Computed values

| Formula | Space group | System | Method | Remark | Result |
|---|---|---|---|---|---|
| polar orthorhombic (Pca21) Hf0.5Zr0.5O2 with Lu on 6.25% of the cation sites and compensating vacancies on 1.56% of the O sites | - | clamped to the polar phase's (001) plane at 0% biaxial strain, in its own lowest orientation, one quasi-random Hf15Zr15Lu2O63 cell | r²SCAN | not checked against measurements | ΔE vs. polar Pca21 film 0.0 meV per formula unit |
| cubic diamond (carbon) | - | Co on a lattice site, charge 0, spin 1/2, about C2v symmetry, nucleus: C with 4 C at 1.52 to 1.56 Å, 2.48 Å from the atom with the most spin, mean of 4 alike | r2SCAN on HSE06 geometries | - | spin density integrated over the atom's Voronoi cell -0.004 electrons |
| gallium arsenide | - | substitutional Cu on the Ga site, overall spin moment 1 μB when the defect charge is -1, 0 μB when it is -2 | HSE06 | from an extrapolated curve; such barriers missed their lab check, and real ones can be far lower | classical activation energy for hole capture at charge -2, from the CC diagram 0.57 eV |
| the aqueous oxidation of the Si-Si bond of SiH(OSiH3)2-SiH3 (a cluster model of silicon's native oxide) by ClO⁻ | - | 3 further explicit waters, etchant at 1 mol/L, multistep oxidation | ωB97M-V/SMD//B3LYP-D4 | this method missed its lab check; only the oxidant's O transfer was searched, and its Cl transfer may be much faster | gas-phase electronic energy component of the Gibbs free energy of activation at 25 °C -92.9 kJ/mol; continuum solvation contribution to ΔG‡ at 25 °C 53.2 kJ/mol; ZPE correction to the activation free energy at 25 °C 12.1 kJ/mol; ΔH_therm contribution to ΔG‡(25 °C) -3.9 kJ/mol; entropy correction (-TΔS) to the Gibbs activation energy at 25 °C 66.7 kJ/mol |
| theta-Al2O3 | C2/m | F on O's site next to N on O's site, charge -1, spin 1/2, on the O site with 3 Al at a mean 1.83 Å and the O site with 4 Al at a mean 1.93 Å, about C1 symmetry, nucleus: Al with 3 O at 1.77 to 1.80 Å and 1 F at 1.82 Å, with the most spin | PBEsol on HSE06 geometries | this charge is never the stable one; the isotropic part lacks core polarization | ²⁷Al Fermi contact coupling A_iso 428 MHz; ²⁷Al dipolar hyperfine coupling b (A_∥ = a_iso + 2b) 18.0 MHz |
| bare InAs(110) | - | reaction Sb(CH3)3(g) → Sb(CH3)2* + CH3* (dissociative adsorption; Sb(CH3)2 goes to the As atom and CH3 to the In atom) at two bonded surface atoms (bare In and bare As), slab model with a 1.57 nm² lateral cell | r2SCAN+rVV10 | - | Bader net atomic charge on the reacting As atom, transition state -0.81 e; Bader net atomic charge on the reacting In atom, transition state 0.89 e; Bader net atomic charge on the reacting Sb atom, transition state 1.11 e; Bader net atomic charge on the reacting C atom, transition state -0.42 e |
| hydroxyl-terminated hexagonal La2O3(0001) with a surface OH density of 10.0 nm⁻² | - | band of the bend of OH bonded to two La (mixed with the bend of OH bonded to three La; the 3rd highest in wavenumber of 3 such; one mode per cell) at the reacting site before the step O-H* + HfCl4 → O-HfCl3* + HCl, computational cell 1.2 nm² in area | r2SCAN+rVV10 | such values missed their lab check in r2SCAN+rVV10; one of several forms of this termination | ν̃_harm 465 cm⁻¹; harmonic wavenumber ν̃ of the deuterated analogue (D instead of H) 364 cm⁻¹ |
| rutile titanium dioxide | P4_2/mnm | substitutional Cr on the Ti site, charge 0, spin 1, about C2 symmetry, nucleus: Ti with 6 O at 1.85 to 2.09 Å, 3.55 Å from the atom with the most spin, mean of 2 alike | DD-PBE0 on HSE06 geometries | hardly checked against measurements for such a metal | ⁴⁷Ti isotropic hyperfine coupling constant -0.87 MHz; axial component of the ⁴⁷Ti hyperfine tensor, (A∥ − a_iso)/2 -0.26 MHz |